| Crystal | Space group | Theory | Bulk modulus [GPa] |
|---|---|---|---|
| GaScAg₂Se₄ | I4̄ | r2SCAN+rVV10 | 58 |
| cubic perovskite CuLaO₃ | - | DFT (r2SCAN) | 194 |
| IrRhMoW | Pmmm | DFT (r2SCAN) | 325 |
| Al₈Cu₃Y₃ | Immm | DFT (r2SCAN) | 88 |
| TlZrPS5 | P-1 | r2SCAN+rVV10 | 19 |
| Ni₁₂Mn₃Ta | P4/mmm | DFT (r2SCAN) | 196 |
| Cu₂Ni₇La₃ | R3̄m | DFT (r2SCAN) | 120 |
| ZnIr₂Mg₃Y₃ | P6̄2m | DFT (r2SCAN) | 84 |
| PtCr₃ | Pm3̄n | DFT (r2SCAN) | 123 |
| IrMn₂Ge | P4/mmm | DFT (r2SCAN) | 160 |
| OsNa₃H₇ | P4₂/mnm | DFT (r2SCAN) | 32 |
| La₄P₂TeS | P2/m | r2SCAN+rVV10 | 74 |
| iron trigallide (FeGa₃) | P4₂/mnm | DFT (r2SCAN) | 118 |
| YCrOSe2 | C2/m | DFT (r2SCAN) | 101 |
| β-YbLaS₃ | - | DFT (r2SCAN) | 73 |
| In₃PdCa | I4mm | DFT (r2SCAN) | 60 |